Computed values

silanol-terminated SiO2 (α-cristobalite, (101) face) with 4.9 single ≡Si–OH sites per nm², P atom (in a molecule with no bond to the surface; bonded to 3 O and C) of intact adsorbed BuPO3H2, adsorbed at an areal density of 0.61/nm² by PBEsol ΔSCF on r²SCAN+rVV10 geometries (remark: not checked against measurements) => core-level P 2p3/2 binding-energy shift (relative to P bonded to 3 O and C in gaseous BuPO3H2) -0.07 eV
Ir(111), with a quarter layer of O in fcc hollows (2×2), P atom (in HP; bonded to H, and to O and 2 Ir of the surface) of reacted PH3 (split into HP (on Ir and O), OH (with O from the slab, with no bond to the surface) and H (on Ir)), coverage 0.98 per nm² by r²SCAN ΔSCF on r²SCAN+rVV10 geometries (remark: not checked against measurements; other products may be lower) => core-level P 2p3/2 binding-energy shift (relative to P bonded to 3 H in gaseous PH3, after adding the adsorbate-free surface's work function) -0.59 eV, initial-state part of the P 2p3/2 shift (relative to P bonded to 3 H in gaseous PH3, after adding the adsorbate-free surface's work function) 3.16 eV, final-state (screening) part of the P 2p3/2 shift (relative to P bonded to 3 H in gaseous PH3, after adding the adsorbate-free surface's work function) -3.75 eV
(2×2)-O/Ru(0001) (0.25 ML, hcp hollow), P atom (in ClP; bonded to Cl, and to O and 2 Ru of the surface) of reacted PCl3 (split into ClP (on O and Ru) and 2 × Cl (on Ru)), adsorbed at an areal density of 0.99/nm² by RPBE ΔSCF on r²SCAN+rVV10 geometries (remark: not checked against measurements; other products may be lower) => core-level P 2p3/2 binding-energy shift (relative to P bonded to 3 Cl in gaseous PCl3, after adding the adsorbate-free surface's work function) -4.18 eV
pristine RuAl (110) facet, P atom (in HP; bonded to H, and to 2 Ru of the surface) of reacted PH3 (split into HP (on Ru) and 2 × H (on Ru)), adsorbed at an areal density of 1.00/nm² by r²SCAN ΔSCF on r²SCAN+rVV10 geometries (remark: not checked against measurements; other products may be lower) => core-level P 2p3/2 binding-energy shift (relative to P bonded to 3 H in gaseous PH3, after adding the adsorbate-free surface's work function) -3.24 eV, initial-state part of the P 2p3/2 shift (relative to P bonded to 3 H in gaseous PH3, after adding the adsorbate-free surface's work function) 1.30 eV, final-state (screening) part of the P 2p3/2 shift (relative to P bonded to 3 H in gaseous PH3, after adding the adsorbate-free surface's work function) -4.54 eV